Simulation summary

Task: estimate the HSE06 hybrid DFT result for Re on Al's site in wurtzite AlN in P63mc (net spin 2 μB at charge +2 and 1 μB at charge +1).
Answer: mass-weighted structural difference ΔQ = (Σ m_i ΔR_i²)^½ between charge states +2 and +1 2.28 amu^½ Å and maximum atomic displacement between charge states +2 and +1 0.15 angstrom

Task: estimate the HSE06 hybrid DFT result for Hf_Al in theta-Al2O3 (Al site, CN = 6 (O), d_avg = 1.93 Å, M = 1 μB (q = 0), 0 μB (q = -1)).
Answer: mass-weighted structural difference ΔQ = (Σ m_i ΔR_i²)^½ between charge states 0 and -1 2.65 amu^½ Å and maximum atomic displacement between charge states 0 and -1 0.29 angstrom

Task: estimate the DD-r2SCAN result for the (Mg_Ga + Vac_Ga) complex in wurtzite GaN in P63mc (overall spin moment 2 μB when the defect charge is +2, 1 μB when it is +1) (remark: the same atoms are lower as another defect).
Answer: mass-weighted structural difference ΔQ = (Σ m_i ΔR_i²)^½ between charge states +2 and +1 2.01 amu^½ Å and maximum atomic displacement between charge states +2 and +1 0.20 angstrom

Task: estimate the r2SCAN meta-GGA result for the (Si_C + H_i) complex in 4H-SiC (cubic-like C lattice site (k), N↑ − N↓ = 1 at charge 0 and 0 at charge -1 (moments in μB), local-minimum but not lowest-energy structure at charge 0) (remark: one charge is never the lowest (negative U)).
Answer: mass-weighted structural difference ΔQ = (Σ m_i ΔR_i²)^½ between charge states 0 and -1 0.75 amu^½ Å and maximum atomic displacement between charge states 0 and -1 0.08 angstrom

Q: What does DD-r2SCAN give for the (Sn_Hf + Li_i) complex in monoclinic HfO2 in P21/c (M_tot = 1 μ_B at q = 0, M_tot = 0 μ_B at q = -1, metastable state at q = 0) (remark: one charge is never the lowest (negative U))?
A: The mass-weighted structural difference ΔQ = (Σ m_i ΔR_i²)^½ between charge states 0 and -1 is 2.15 amu^½ Å and the maximum atomic displacement between charge states 0 and -1 is 0.21 angstrom.